{"formula": "ordered Zr₀.₅Ti₀.₅O₂", "sg": "I4̄m2", "case": "+2% biaxial strain in the (001) plane, other dimensions held", "xc": "LDA", "strain energy per atom [meV per atom]": 13.71, "average in-plane stress (tensile positive) [GPa]": 8.793}
{"formula": "α-cristobalite SiO₂", "case": "-1.5% uniaxial strain along [001]", "xc": "GGA-PBEsol", "strain energy per atom [meV per atom]": 0.490, "longitudinal stress in uniaxial tension (+) or compression (−) [GPa]": -0.611}